## hexagonal MnMoP₂ (#194)
r2SCAN-L results
remark: doubtful
formation energy: -0.6 eV/atom

## triclinic Pb₂SnSi₃C₆ (#1)
SevenNet-l3i5 (machine-learned potential) results
formation energy: 0.7 eV/atom